Simulation summary

r2SCAN predicts that ordered Sn0.5Ge0.125Si0.375 (Cm) (+0.8% biaxial strain in the (001) plane) has a volume per atom of 27.8 Å³/atom.